Simulation summary

Calculations on the band of the Ge-H stretch of GeH bonded to Ge and two Si (2 modes per cell) at the reacting site before the step BH3(g) + H* → BH2* + H2(g) (at a surface Ge atom next to Ge) on Si(001)-(2×1):H surface (2.4 nm² cell) with r2SCAN+rVV10 yield a bond length averaged over the stretching bonds of 1.538 Å and a bond-projected interatomic force constant in Cartesian coordinates of 15.2 eV/Å².
With r2SCAN meta-GGA, we obtain for a Ga atom (neighbours O at 1.85, 1.86, 1.86 and 1.89 Å; nearest metal In at 2.98 Å; 3.29 Å from the defect) at an O vacancy (charge +2; the missing O was bonded to 3 In and 1 Zn; nearest metals In at 1.8 Å, Zn at 2.2 Å, In at 2.4 Å, In at 2.6 Å and Zn at 3.3 Å) in a-InGaZnO$_{4}$ obtained at a quenching rate of 270 K ps⁻¹ (remark: such values missed their lab check; a learned potential made the glass; includes a lasting rearrangement of the glass) a nuclear quadrupole coupling constant C_Q of ⁷¹Ga of 23.4 MHz and an asymmetry parameter of the nuclear quadrupole interaction of 0.68.
With RPBE//rev-vdW-DF2, we obtain for the surface reaction CCHCHCHCC* + O* ⟶ CCHCCHCC* + OH* on the Ru(10-15) slab (remark: the barrier may be too low, as DFT didn't follow the whole path; the barrier may be far too high, as the path may not begin at the reactant's lowest pose) an E$_{a}$ relative to separately adsorbed reactants of 2.58 eV.
With r2SCAN+rVV10, we obtain for Cl atom adsorbed on the clean Rh(111) surface (coverage 1.01 per nm²) a shortest interfacial Cl-Rh bond, adsorbate Cl to substrate Rh of 2.41 Å.
Calculations on an ordered monolayer of the aminosilane C10H17NSi (O-H* + R-SiMe2(NMe2) → O-SiMe2R* + HNMe2, R = phenyl) on hydroxylated (0001) surface of α-Al$_{2}$O$_{3}$ with a bridging OH coverage of 15.3 per nm² with BEEF-vdW on rev-vdW-DF2 geometries (remark: not checked against measurements; a small difference, which magnifies errors) yield a differential reaction energy per molecule from 2.04 to 2.56 molecules/nm² (negative = favorable) of 1.8 eV.
With rev-vdW-DF2, we obtain for the reaction Ti(N(CH3)2)* → Ti* + N(CH3)2* on N/Ti-terminated TiN(100) (remark: this method missed its lab check; an earlier saddle may be higher) an activation energy from the adsorbed reactant of 1.35 eV.
Calculations on gaseous Ta(NtBu)Br2⁻ (singlet, anion of: dibromo(tert-butylimido)tantalum) with ωB97X-D3(BJ) (remark: a ground state's spin is unsure) yield a net atomic charge of tantalum in the Hirshfeld scheme of 0.09 e, a Hirshfeld charge on the NtBu ligand of -0.45 e and a per-atom Br Hirshfeld charge of -0.32 e.
With r2SCAN+rVV10, we obtain for a single adatom of Ru on W(110) with one quarter of its top-layer sites taken by In (remark: this method missed its lab check on metal adatoms; the added element's arrangement is assumed) an energy of adsorption from the free atom (negative for stable adsorption) of -6.066 eV.
Calculations on CoSi2 in Fm-3m (fluorite-type structure, under a constant hydrostatic tension of 2 GPa, in tension along [111], other stresses relaxed, stress and strain counted from the hydrostatic state) with r2SCAN meta-GGA (remark: not checked against measurements; approximate; only a few wavevectors were tested) yield a σ$_{true}$ at first loss of stability (by phonon softening) of 32.1 GPa and a relative elongation ΔL/L$_{0}$ at the first loss of stability of 23.5 %.
Calculations on the gas-phase reaction Ti(NEt2)4 + NH3 → Ti(NH2)(NEt2)3 + HNEt2 with transition-state theory on ωB97M(2)//PBE0-D3(BJ) (remark: not checked against measurements; the barrier from the reactants' complex may be much higher) yield a log10 of the pseudo-first-order rate constant in s⁻¹ at 100 Pa of co-reactant and 200 °C of -5.9, a log10 of the pseudo-first-order rate constant in s⁻¹ at 100 Pa of co-reactant and 300 °C of -4.6 and a log10 of the pseudo-first-order rate constant in s⁻¹ at 100 Pa of co-reactant and 400 °C of -3.6.
With r2SCAN+rVV10 on r2SCAN geometries, we obtain for densified a-SiO$_{2}$ with one extra Al atom (mean over cells' lowest sites) (remark: not checked against measurements; the glass is a bond-switching model) a charge-state transition level (1+/3+) referenced to the VBM of 1.93 eV and a charge-state transition level (0/1+) referenced to the VBM of 4.28 eV.
Calculations on a defect pair of B at the Mg position and an interstitial H atom (B$_{\mathrm{Mg}}$–H$_{\mathrm{i}}$) in B1 MgO (charge 0, atom: O with 1 B at 1.56 Å and 5 Mg at 2.07 to 2.32 Å, 1.6 Å from the defect) with PBEsol ΔSCF on r2SCAN geometries (remark: such values missed their lab check) yield an O 1s BE shift vs. pristine crystal of 0.98 eV.
With r2SCAN+rVV10, we obtain for Pd on Pt's site in free-standing monolayer 1T-PtSe2 (remark: a lower bound, as the guest's own compounds aren't counted; not checked against measurements) an E$_{f}$ (q = 0, Pt-rich, μ_Pd = μ(fcc Pd)) of 0.47 eV and an E$_{f}$ (q = 0, Se-rich, μ_Pd = μ(fcc Pd)) of -0.59 eV.
Calculations on a vacancy of O in monoclinic ZrO2 in P21/c (in its lowest form at each charge) with r2SCAN meta-GGA (remark: not checked against measurements) yield a lowest principal value of the defect elastic dipole, q = +2, Fermi energy at the valence-band maximum (expansion positive) of -5.1 eV, an intermediate principal component of the defect elastic dipole in charge state +2, Fermi energy at the valence-band maximum, positive for a defect that expands the host of 1.9 eV and a maximum principal elastic dipole, charge +2, E$_{F}$ − E$_{VBM}$ = 0 (positive for expansion) of 4.3 eV.
With rev-vdW-DF2, we obtain for the reaction NH* → H* + N* on Ni/Si-terminated NiSi(010) (axes b < a < c) a d$_{TS}$(N-H), breaking bond of 1.53 Å, an imaginary frequency of the transition state (magnitude, rigid slab) of 1216 cm-1, a net Bader charge on the adsorbate in the activated complex of -1.66 e and a zero-point vibrational energy correction to the forward reaction barrier of -0.17 eV.
With rev-vdW-DF2//r2SCAN+rVV10, we obtain for F-substituted α-cristobalite SiO$_{2}$(101) (4.9 F/nm² before substitution, 2.5 O/nm² removed, 2 F added per O removed) (1.63 nm² cell) a shift of the vacuum level from the unmodified surface, relative to the potential deep in the slab of 0.08 eV.